LAK on r2SCAN geometries run on α-Ga2O3 (R-3c) with F on 4.17% of the O sites (2.6×10²¹ cm⁻³), periodic array of neutral dopants, at the undoped r2SCAN lattice, no spin-orbit coupling (remark: the same calculation in HSE06 missed its lab check) finished: rigid-band conductivity effective mass of the pure host at the same free-electron density = 0.533 m_e, unscreened plasma energy of the undoped host in the rigid-band approximation at the same electron concentration = 2.59 eV
LAK on r2SCAN geometries run on P-4m2 phase of Si3Ge with zinc substituted for 6.25% of its germanium atoms (7.5×10²⁰ dopants per cm³), ordered-alloy model without spin-orbit coupling, periodic arrangement of neutral dopant atoms, undoped bulk r2SCAN cell dimensions (remark: the same calculation in HSE06 missed its lab check) finished: rigid-band optical mass of the undoped host at the same hole density = 0.389 m_e, bare plasma frequency ω_p of the pristine host under rigid-band p-type doping to the same carrier density = 2.31 eV
LAK on r2SCAN geometries run on BP:C (F-43m, [C] = 1.3×10²¹ cm⁻³, 3.12% of the B sublattice), periodic dopants in charge state q = 0, undoped lattice parameters from r2SCAN, w/o SOC (remark: the same calculation in HSE06 missed its lab check) finished: rigid-band conductivity effective mass of the pure host at the same free-electron density = 0.416 m_e, unscreened plasma energy of the undoped host in the rigid-band approximation at the same electron concentration = 2.11 eV
LAK on r2SCAN geometries run on InAlP2 (P-4m2) with Si on 3.12% of the In sites (3.4×10²⁰ cm⁻³), ordered alloy, periodic array of neutral dopants, at the undoped r2SCAN lattice, no spin-orbit coupling (remark: the same calculation in HSE06 missed its lab check) finished: rigid-band conductivity effective mass of the pure host at the same free-electron density = 0.452 m_e, unscreened plasma energy of the undoped host in the rigid-band approximation at the same electron concentration = 1.02 eV
r²SCAN run on BAs:C (F-43m, N_C = 5.7×10²⁰ cm⁻³, 1.56% of As sites), periodic dopants in charge state q = 0, undoped lattice parameters from r2SCAN, w/o SOC (remark: the same calculation in HSE06 missed its lab check) finished: rigid-band optical mass of the undoped host at the same hole density = 0.327 m_e, bare plasma frequency ω_p of the pristine host under rigid-band p-type doping to the same carrier density = 1.55 eV
r²SCAN run on P-4m2 Si3Ge containing P_Si substitutional defects at 1.9×10²⁰ cm⁻³ (0.521% of all Si sites), ordered-alloy host, neutral dopant superlattice, 4 Si nearest neighbors, lattice fixed at the undoped r2SCAN value, -42m site, without SOC (remark: the same calculation in HSE06 missed its lab check; another form is close in energy, and other methods may prefer it) finished: rigid-band conductivity effective mass of the pure host at the same free-electron density = 0.450 m_e, unscreened plasma energy of the undoped host in the rigid-band approximation at the same electron concentration = 0.759 eV
TASK on r2SCAN geometries run on AlAs (F-43m) with Be on 1.56% of the Al sites (3.4×10²⁰ cm⁻³), periodic array of neutral dopants, at the undoped r2SCAN lattice, no spin-orbit coupling (remark: the same calculation in HSE06 missed its lab check) finished: rigid-band optical mass of the undoped host at the same hole density = 0.539 m_e, bare plasma frequency ω_p of the pristine host under rigid-band p-type doping to the same carrier density = 0.934 eV
HSE06 on r2SCAN geometries run on BAs (F-43m) with S on 3.12% of the As sites (1.1×10²¹ cm⁻³), periodic array of neutral dopants, at the undoped r2SCAN lattice, no spin-orbit coupling (remark: this method missed its lab check) finished: rigid-band conductivity effective mass of the pure host at the same free-electron density = 0.368 m_e, unscreened plasma energy of the undoped host in the rigid-band approximation at the same electron concentration = 2.07 eV
LAK on r2SCAN geometries run on InAlP2 (P-4m2) with Si on 6.25% of the In sites (6.8×10²⁰ cm⁻³), ordered alloy, periodic array of neutral dopants, at the undoped r2SCAN lattice, no spin-orbit coupling (remark: the same calculation in HSE06 missed its lab check; the sampled k-points may miss some valleys) finished: optical effective mass for the same electron doping modelled by a uniform neutralising background instead of dopants = 0.463 m_e, bare plasma frequency ω_p of the dopant-free host with equally many electrons in jellium = 1.42 eV